Calculations on Mg substituting for W in hexagonal WSi2 (P6222) (1 in 9) with PBEsol yield an energy of substitution of 2.38 eV.

With r2SCAN, we obtain for As substituting for N (5-fold site) in Rb2N3I (P4/mbm) (1 in 12) an energy of substitution of 1.14 eV.

With BEEF-vdW, we obtain for Bi substituting for Ta in a sheet of Hf2TaSSe5 (1 in 5) (remark: doubtful: it includes the strain energy of another functional's geometry) an energy of substitution of 1.35 eV.

Calculations on Mn substituting for Ta in TaS2 (R-3m) (1 in 8) with r2SCAN (remark: doubtful: it includes the strain energy of another functional's geometry) yield an energy of substitution of 1.07 eV.

With PBEsol, we obtain for Mo substituting for Ta in C14 Laves phase TaCo2 (1 in 12) an energy of substitution of 0.62 eV.

Calculations on Bi substituting for Sn in NpIrSn (P-62m) (1 in 9) with PBEsol yield an energy of substitution of 0.85 eV.

With r2SCAN, we obtain for Ru substituting for Rh in ScRhCu2 (P4/mmm) (1 in 8) an energy of substitution of 0.85 eV.

Calculations on Sc substituting for In in PdIn (Pm-3m) (1 in 16) with PBEsol yield an energy of substitution of -1.29 eV.

With HSE06, we obtain for Au substituting for vanadium in VSe (Cmcm) (1 in 16) (remark: doubtful: it includes the strain energy of another functional's geometry) an energy of substitution of 4.23 eV.

Calculations on Y substituting for Pt in fluorite-type PtSn2 (1 in 8) with r2SCAN yield an energy of substitution of 2.09 eV.

With PET-OMAD-S (machine-learned potential), we obtain for Zn substituting for Cu in V2PdCu (P4/mmm) (1 in 8) an energy of substitution of -0.24 eV.

Calculations on Si substituting for Al (7-fold site) in SrCu2Al3 (Cmcm) (1 in 12) with HSE06 yield an energy of substitution of 0.23 eV.

Calculations on V substituting for Al in chalcopyrite AgAlS2 (I-42d) (1 in 8) with PBEsol yield an energy of substitution of 1.40 eV.

Calculations on Ce substituting for Ti (12-fold site) in Ti5Te4 (I4/m) (1 in 15) with PBEsol yield an energy of substitution of 0.78 eV.

With HSE06, we obtain for Ta substituting for Ti in cubic Laves phase TiCr2 (1 in 8) an energy of substitution of -0.34 eV.

Calculations on B substituting for Sn in Cu2ZnSnSe4 (I-42m) (1 in 4) with SOGGA11 (remark: doubtful: it includes the strain energy of another functional's geometry) yield an energy of substitution of 1.14 eV.

Calculations on Pb substituting for Al in Zn2AlNO2 (Cmc21) (1 in 6) with LDA (remark: doubtful: it includes the strain energy of another functional's geometry) yield an energy of substitution of 6.60 eV.

With r2SCAN, we obtain for In substituting for Cd in MgCdHg2Te4 (P-42m) (1 in 4) an energy of substitution of 0.90 eV.

With PET-OMat-S (machine-learned potential), we obtain for Si substituting for As (site 1 of 4) in In5AlN2As4 (P3m1) (1 in 12) an energy of substitution of 1.26 eV.

Calculations on Ag substituting for Ru in rutile RuO2 (1 in 8) with LDA (remark: doubtful: it includes the strain energy of another functional's geometry) yield an energy of substitution of 2.69 eV.

Calculations on Bi substituting for Se in Be3ZnSe4 (P-43m) (1 in 32) with r2SCAN yield an energy of substitution of 3.85 eV.

Calculations on Sc substituting for Nb in YNbSi (P4/nmm) (1 in 8) with PBEsol yield an energy of substitution of 0.15 eV.

With HSE06, we obtain for Ge substituting for P (site 2 of 2) in B2PSb (R3m) (1 in 18) (remark: doubtful: it includes the strain energy of another functional's geometry) an energy of substitution of 1.08 eV.

Calculations on Rb substituting for Ba in Na3Ba3SbBi2 (P31m) (1 in 9) with vdW-DF3-opt2 yield an energy of substitution of 1.61 eV.